Computed values

## a-HfO₂ (6.7 OH/nm²), reaction Hf(NO3)4 → Hf(NO3)3* + NO3* at a full inhibitor layer of (dimethylamino)trimethylsilane (bound by SiMe3(NMe2) + H* → SiC3H9* + C2H7N; 2.5 per nm²), less one molecule per cell,, 1.19 nm² slab cell, gas phase at 10 Pa
transition-state theory on ωB97M-V//r2SCAN+rVV10 results
remark: not checked against measurements; one patch of a glass that a learned potential made; with estimated vibrations
Arrhenius activation energy of the reaction from the adsorbed state (250 °C): 0.53 eV
log10 of the rate constant of the reaction from the adsorbed state in s⁻¹ (250 °C): 8.0
log10 of the reverse rate constant in s⁻¹ (250 °C): 6.9
log10 of the forward rate per site in s⁻¹, ignoring the reverse reaction (250 °C): 4.0